Calculated properties

GGA-PBE gives a 2D sheet of GeSb₂Te₄ (biaxially strained in plane by +2%) a strain energy per atom of 5.329 meV per atom and an average in-plane stress σ_2D (+ tensile, − compressive) of 1.992 N/m.
GGA-PBE predicts that Sr2GaNbO6 [P4/mmm] (+1.2% shear strain between [100] and [001]) has a strain energy per atom of 0.514 meV per atom and a shear stress τ of 1.054 GPa.
GGA-PBE predicts that InVC₂ [P3m1, trigonal] (uniaxial [0001] strain of -2%) has a strain energy per atom of 2.927 meV per atom and a stress along the uniaxial loading direction (positive for tension) of -3.408 GPa.
PET-OMAD-S+D3(BJ) (machine-learned potential) gives LiAuI4 [P21/c] (+1.5% biaxial strain in the (001) plane, other dimensions held) a strain energy per atom of 2.154 meV per atom and a mean biaxial stress (tension positive) of 0.743 GPa.